compound & space group & functional & proportion of the expansion from γ > 0 modes offset by γ < 0 modes at 300 K in PBEsol [%] \\
\hline
CsGaH$_{4}$ & Pnma & PBEsol & 0.0 \\
NaLi2As & Fm-3m & PBEsol & 0.0 \\